DFT results

At the DFT (PBEsol) level, the Sb_S defect (next to 2 Mo and 1 Re) in MoReS2Te2 (Imm2) (6.25% Sb substitution) shows a N(E) within ~0.4 eV of E_F of 0.417 states/eV per atom.
According to LDA+U, TiC2O6 (C222) has a reciprocal of the direction-averaged inverse hole effective mass of 1.997 mₑ.
According to PBEsol+D3(BJ), the (11-20) InAl2NP2 surface (P3m1) (7.5 Å thin film) (remark: doubtful: it includes the strain energy of another functional's geometry) has an E_surf of 0.6 J/m^2.
At the DFT (PBE) level, Mn2AgAl (P4/mmm) (remark: not the ground state; doubtful) shows a shear modulus (VRH average) of 52.84 GPa, a Hill Young's modulus E_H of 131.6 GPa, a stiffness matrix element C11 of 156.5 GPa, a stiffness matrix element C12 of 34.40 GPa, a stiffness matrix element C13 of 66.25 GPa and a stiffness matrix element C33 of 129.3 GPa.